Calculated properties

Task: estimate the LDA result for In4Ga2P3As3 (space group Cm) (-1.5% equibiaxial strain in (001)).
Answer: E_strain 4.986 meV atom⁻¹ and direction-averaged in-plane stress σip (positive for tension) -2.164 GPa